Calculated properties

Compound & System & Functional & Remark & Result \\
\hline
amorphous In-Ga-Zn oxide (In:Ga:Zn = 2:3:1) & Ga atom (bonded to 5 O; 3.62 Å from the defect) at an O vacancy holding one H (charge -1; as H on metal; the missing O was bonded to 1 In, 1 Ga and 1 Zn; nearest metals In at 1.8 Å, Zn at 2.1 Å, Ga at 2.3 Å, In at 3.2 Å and In at 3.3 Å) & HSE06 on r²SCAN geometries & such values missed their lab check; a learned potential made the glass; it may ionize in a larger cell; metals trap two of the electrons, and in HSE06 such forms are almost never as stable as charge +1; includes a lasting rearrangement of the glass & quadrupole coupling C_Q of ⁷¹Ga 22.9 MHz \\
non-crystalline Ga2O3 & Ga atom (bonded to 4 O; 2.35 Å from the defect) at interstitial H (charge +1; as a hydroxyl; nearest metals Ga at 2.3 Å, Ga at 2.3 Å, Ga at 2.5 Å, Ga at 2.5 Å and Ga at 3.1 Å) & HSE06 on r²SCAN geometries & such values missed their lab check; a learned potential made the glass & quadrupole coupling C_Q of ⁷¹Ga 20.5 MHz \\
amorphous GaZnO_x (Ga/Zn = 5/1) & Ga atom (bonded to 4 O; 2.40 Å from the defect) at an O vacancy holding two H (charge +2; as one H on metal and a hydroxyl; the missing O was bonded to 3 Ga; nearest metals Ga at 1.8 Å, Ga at 2.0 Å, Ga at 2.2 Å, Ga at 3.1 Å and Zn at 3.6 Å) & r²SCAN & such values missed their lab check; a learned potential made the glass; the sign means little, as η is near 1 & quadrupole coupling C_Q of ⁷¹Ga 12.1 MHz; field-gradient asymmetry η 0.96 \\
amorphous InGaO_x (In/Ga = 1/5) & Ga atom (bonded to 5 O; 3.84 Å from the defect) at an O vacancy (charge +2; the missing O was bonded to 3 Ga; nearest metals Ga at 1.6 Å, Ga at 2.0 Å, Ga at 2.1 Å, In at 2.9 Å and Ga at 3.6 Å) & HSE06 on r²SCAN geometries & such values missed their lab check; a learned potential made the glass & quadrupole coupling C_Q of ⁷¹Ga 14.0 MHz \\
a-InGaZnO (In:Ga:Zn = 1:4:1) & Ga atom (bonded to 6 O at 1.91 to 2.19 Å), pristine structure from quench run 6 & HSE06 on r²SCAN geometries & such values missed their lab check; a learned potential made the glass & quadrupole coupling C_Q of ⁷¹Ga 18.5 MHz \\
amorphous GaZnO_x (Ga/Zn = 1/1) & Ga atom (with a share of the trapped electrons; neighbours O at 1.87, 1.88 and 1.98 Å; nearest metal Ga at 2.54 Å; 2.83 Å from the defect) at interstitial H (charge -1; as a hydroxyl; nearest metals Ga at 2.4 Å, Ga at 2.6 Å, Zn at 2.7 Å, Ga at 2.8 Å and Ga at 2.8 Å) & HSE06 on r²SCAN geometries & such values missed their lab check; a learned potential made the glass; metals trap two of the electrons & quadrupole coupling C_Q of ⁷¹Ga 22.8 MHz; field-gradient asymmetry η 0.73 \\
amorphous In-Ga-Zn oxide (In:Ga:Zn = 1:1:2) & Ga atom (bonded to 4 O; 3.61 Å from the defect) at an O vacancy (charge +2; the missing O was bonded to 1 In, 1 Ga and 1 Zn; nearest metals In at 2.2 Å, Ga at 2.3 Å, Zn at 2.4 Å, Zn at 3.2 Å and Zn at 3.3 Å) & LAK on r²SCAN geometries & such values missed their lab check; a learned potential made the glass & quadrupole coupling C_Q of ⁷¹Ga -22.0 MHz \\
amorphous Ga-Zn oxide (Ga:Zn = 2:1) & Ga atom (bonded to 5 O at 1.91 to 2.02 Å), defect-free, quenched sample 6 & HSE06 on r²SCAN geometries & such values missed their lab check; a learned potential made the glass & quadrupole coupling C_Q of ⁷¹Ga 25.9 MHz \\
amorphous InGaO_x (In/Ga = 1/2) & Ga atom (bonded to 5 O; 3.34 Å from the defect) at an O vacancy holding one H (charge -1; as H on metal; the missing O was bonded to 1 In and 3 Ga; nearest metals Ga at 1.7 Å, Ga at 1.9 Å, Ga at 2.2 Å, In at 2.5 Å and Ga at 3.4 Å) & HSE06 on r²SCAN geometries & such values missed their lab check; a learned potential made the glass; it may ionize in a larger cell; metals trap two of the electrons, and in HSE06 such forms are almost never as stable as charge +1 & quadrupole coupling C_Q of ⁷¹Ga 15.0 MHz \\
a-InGaZnO (In:Ga:Zn = 3:2:1) & Ga atom (bonded to 5 O; 3.29 Å from the defect) at an O vacancy holding two H (charge 0; as two H on metals; the missing O was bonded to 3 In and 1 Ga; nearest metals In at 2.1 Å, Ga at 2.2 Å, In at 2.4 Å, In at 2.4 Å and Ga at 3.7 Å) & HSE06 on r²SCAN geometries & such values missed their lab check; a learned potential made the glass & quadrupole coupling C_Q of ⁷¹Ga -30.7 MHz \\
amorphous GaZnO_x (Ga/Zn = 1/5) & Ga atom (bonded to 4 O at 1.81 to 1.90 Å), pristine structure from quench run 7 & HSE06 on r²SCAN geometries & such values missed their lab check; a learned potential made the glass & quadrupole coupling C_Q of ⁷¹Ga -10.3 MHz \\
amorphous In-Ga oxide (In:Ga = 1:1) & Ga atom (bonded to 4 O; 3.64 Å from the defect) at an O vacancy holding one H (charge +1; as H on metal; the missing O was bonded to 1 In and 2 Ga; nearest metals Ga at 1.9 Å, In at 2.2 Å, Ga at 2.4 Å, Ga at 2.9 Å and Ga at 3.5 Å) & r²SCAN & such values missed their lab check; a learned potential made the glass; the sign means little, as η is near 1 & quadrupole coupling C_Q of ⁷¹Ga 9.4 MHz; field-gradient asymmetry η 1 \\
amorphous GaZnO_x (Ga/Zn = 1/2) & Ga atom (bonded to 4 O; 3.33 Å from the defect) at interstitial H (charge -1; as a hydroxyl; nearest metals Zn at 2.4 Å, Zn at 2.6 Å, Zn at 2.6 Å, Zn at 2.6 Å and Zn at 2.7 Å) & r²SCAN & such values missed their lab check; a learned potential made the glass; metals trap two of the electrons, and in HSE06 such forms are almost never as stable as charge +1; includes a lasting rearrangement of the glass & quadrupole coupling C_Q of ⁷¹Ga 11.8 MHz; field-gradient asymmetry η 0.58 \\